Nb$_2$Ba$_7$O$_{12}$ in R32
functional: HSE06
calculated E$_{gap}$: 4.59 eV

Fe$_6$GeB$_2$ in Immm
functional: r2SCAN
Wulff shape elongation: 1.04
ECS flatness: 1.03
fraction of the Wulff shape covered by the predominant {hkl} family: 32 %
average surface energy of the equilibrium crystal shape: 1.95 J/m2
E$_{form}$ (5 nm NP): 0.064 eV per atom
Wulff crystal sphericity: 0.96

Sc$_4$ZnCuSr$_4$Ba$_2$LiO$_{10}$Te$_4$ in C222
functional: r2SCAN
cell volume per atom: 18.3 Å^3/atom

Ge$_2$Ta$_2$O$_7$ in Cmc2$_1$
functional: HSE06
calculated E$_{gap}$: 2.91 eV